DFT results

Within r2SCAN, MnRu5Ga4 [P4/mmm] is found to have a net magnetic moment μ of 0.00 μ_B/atom. K2NiVSe4 [Fddd] was studied in r2SCAN+rVV10, where its net magnetic moment μ equals 0.00 μ_B/atom. Within r2SCAN, Sc3HfCu2 [P4mm] is found to have a net magnetic moment μ of 0.26 μ_B/atom. Within r2SCAN, Fe2Ge [P-3m1] is found to have a net magnetic moment μ of 1.54 μ_B/atom. Within r2SCAN+rVV10, vacancy-ordered double perovskite Cs2TcCl6 [Fm-3m] is found to have a net magnetic moment μ of 0.00 μ_B/atom. Within r2SCAN+U+rVV10, KCr2Cl6 [P-31m] is found to have a net magnetic moment μ of 0.78 μ_B/atom. Hf3Mn2Co7 [R-3m] was studied in r2SCAN, where its net magnetic moment μ equals 1.20 μ_B/atom. Within r2SCAN+rVV10, AlCrSe3 [P2_1/m] is found to have a net magnetic moment μ of 0.00 μ_B/atom. RbCeF4 [Pnma] was studied in r2SCAN+U, where its net magnetic moment μ equals 0.17 μ_B/atom. Y2Sc2Sn2O [I4/mmm] was studied in r2SCAN, where its net magnetic moment μ equals 0.23 μ_B/atom. K3Pu2ZrSe6 [C2/m] was studied in r2SCAN+rVV10, where its net magnetic moment μ equals 0.92 μ_B/atom. Within r2SCAN, PuS2O9 [P-1] is found to have a net magnetic moment μ of 0.00 μ_B/atom. Within r2SCAN+rVV10, C28H20Fe2N4O20Sr [P-1] is found to have a net magnetic moment μ of 0.00 μ_B/atom. Within r2SCAN, CsAgF3 [I4/mmm] is found to have a net magnetic moment μ of 0.00 μ_B/atom. Within r2SCAN, Mg2Sc3VS8 [R-3m] is found to have a net magnetic moment μ of 0.00 μ_B/atom. US2Br2 [C2/m] was studied in r2SCAN+rVV10, where its net magnetic moment μ equals 0.00 μ_B/atom. Na2AlCrF8 [Cmmm] was studied in r2SCAN+U, where its net magnetic moment μ equals 0.25 μ_B/atom. Within r2SCAN+U+rVV10, CrSO4·5H2O [P-1] is found to have a net magnetic moment μ of 0.19 μ_B/atom. Sc4CoRh2Pd [R-3m] was studied in r2SCAN, where its net magnetic moment μ equals 0.14 μ_B/atom. Within r2SCAN, V2Mn2Ga [Pm] is found to have a net magnetic moment μ of 0.00 μ_B/atom. CrNi5As [P4/mmm] was studied in r2SCAN, where its net magnetic moment μ equals 0.45 μ_B/atom. Mn2ZrF8 [I-4] was studied in r2SCAN+U, where its net magnetic moment μ equals 0.00 μ_B/atom. Within r2SCAN, CuMgO2 [Cmmm] is found to have a net magnetic moment μ of 0.00 μ_B/atom. Within r2SCAN+U, K2NaUBr8 [P2/m] is found to have a net magnetic moment μ of 0.08 μ_B/atom. Within r2SCAN, Ba12SrAu5 [Immm] is found to have a net magnetic moment μ of 0.06 μ_B/atom. KSrOsO4 [I4mm] was studied in r2SCAN, where its net magnetic moment μ equals 0.00 μ_B/atom. Within r2SCAN+U, Tl2NiO4 [Ima2] is found to have a net magnetic moment μ of 0.00 μ_B/atom. Within r2SCAN, CoZnAs [P4/nmm] is found to have a net magnetic moment μ of 0.00 μ_B/atom. Ba4YRu3O12 [Cm] was studied in r2SCAN, where its net magnetic moment μ equals 0.00 μ_B/atom. Within r2SCAN+U+rVV10, TiCl3 [C2/c] is found to have a net magnetic moment μ of 0.00 μ_B/atom. U2HfS6 [C2/m] was studied in r2SCAN+rVV10, where its net magnetic moment μ equals 0.44 μ_B/atom. Ti5NiZn4 [P4/mmm] was studied in r2SCAN, where its net magnetic moment μ equals 0.29 μ_B/atom.